DFT results

formula, symmetry, system, theory, net magnetic moment [μB per atom]
Ir2Co3Ni, C2/m, +1.2% uniaxial strain along [001], PBEsol, 0.92